crystal	space group	system	method	remark	result
TaCoOs	P6_3/mmc	-	r²SCAN	-	E_f -0.23 eV atom⁻¹
L12 Pt3Ga	Pm-3m	-	r²SCAN	-	net magnetic moment μ 0.00 μ_B/atom
YCuTeSe	P3m1	-	r²SCAN	-	theoretical density 5.76 g cm⁻³; decomposition energy ΔEd (compound minus competing phases) 40 meV/atom; cohesive energy per atom 4.46 eV atom⁻¹
defect chalcopyrite CdAl2Te4	I-4	-	HSEsol	-	volume 31.8 Å3/atom
AcZnPO	P4/nmm	-	r²SCAN	-	volume 19.4 Å3/atom
CsLu5Se8	C2/m	-	r2SCAN+rVV10	-	theoretical density 6.84 g cm⁻³; decomposition energy ΔEd (compound minus competing phases) 5 meV/atom; cohesive energy per atom 5.31 eV atom⁻¹
Li7Pt2As3	P3m1	-	r²SCAN	-	net magnetic moment μ 0.00 μ_B/atom
Rb2PdSe4	C2/m	-	r2SCAN+rVV10	the crystal is unstable	−ΔE_rxn for O2 uptake 3.46 eV per molecule
Cu2BeGeSe4	I-42m	-	HSE06 with spin-orbit coupling	-	difference between the direct and fundamental band gaps (HSE06+SOC) 0.06 eV; spin–orbit lowering of the HSE06 gap Eg 0.08 eV
rubidium tetrafluoroaluminate (RbAlF4)	P4/mmm	-	r2SCAN+rVV10	-	net magnetic moment μ 0.00 μ_B/atom
Na2ZnTiO4	C2	-	r²SCAN	-	volume 13.9 Å3/atom
lithium vanadium disulfide (LiVS2)	R-3m	-	r²SCAN	-	E_f -1.35 eV atom⁻¹
CrNi2B4	Immm	-	r²SCAN	-	net magnetic moment μ 0.00 μ_B/atom
Pb2YF7	P1	-	r2SCANh	-	calculated minimum direct band gap 5.72 eV; theoretical density 7.31 g cm⁻³; decomposition energy ΔEd (compound minus competing phases) -1 meV/atom
Ti3Ni4	R-3	-	r²SCAN	-	E_f -0.40 eV atom⁻¹
K2FeIO6	R-3m	-	r²SCAN	-	theoretical density 4.62 g cm⁻³; decomposition energy ΔEd (compound minus competing phases) 50 meV/atom; cohesive energy per atom 3.67 eV atom⁻¹
I-copper(I) tetrathiomolybdate	-	-	DD-r2SCANH with spin-orbit coupling	-	calculated band-gap energy 2.07 eV
TlSrBr3	Pnma	-	HSE06 with spin-orbit coupling	-	HSE06+SOC band gap indirectness (E_dir − Eg) 0.02 eV
ReOCl3	P21/c	-	r2SCAN+rVV10	-	rigidity modulus 7 GPa; Young modulus 19 GPa
Rb2As3	Fmmm	-	HSEsol	-	volume 34.7 Å3/atom
Si3H3OBr7·H2O	P1	-	r2SCAN+D4	-	E_f -0.89 eV atom⁻¹
La2FeAlO6	P2_1/c	transition: Néel	r2SCAN linear response	-	θCW (linear response) -649 K; spin-wave bandwidth (linear response) 79 meV; linear-response magnon speed 33.2 km s⁻¹
MgMn2Ni6	Fmmm	-	r2SCAN+rVV10	-	volume 11.7 Å3/atom
NaV2F6	P312	-	r2SCAN+U fit to orders, Monte Carlo	-	Curie temperature from exchange parameters fitted to energies of magnetic configurations 63 K
Sn2VWO6	P1	-	r2SCAN+rVV10	-	largest atomic magnetic moment 0.71 μB; spontaneous magnetization 0.00 T; energy of the lowest non-ferromagnetic order relative to the ferromagnetic state -18 meV per magnetic atom
Cs2Ag2CrS4	Ibam	-	r2SCAN+rVV10	-	theoretical density 4.73 g cm⁻³; cohesive energy per atom 3.53 eV atom⁻¹
La4Y8Pd2In3	I4/mmm	-	r²SCAN	-	volume 30.0 Å3/atom
NiMnGeO4	Imma	-	r2SCAN+U	-	E_f -1.78 eV atom⁻¹
Ta3As2O10F	C2	-	r2SCAN+rVV10	-	volume 14.5 Å3/atom
Rb3Ag3Sb2	R-3m	-	r²SCAN	-	net magnetic moment μ 0.00 μ_B/atom
CsZnAsSe4	I-4	-	r²SCAN	-	theoretical density 4.27 g cm⁻³; cohesive energy per atom 2.80 eV atom⁻¹
ZrAl4C4	P-3m1	treated as non-magnetic	r²SCAN	-	volume 11.8 Å3/atom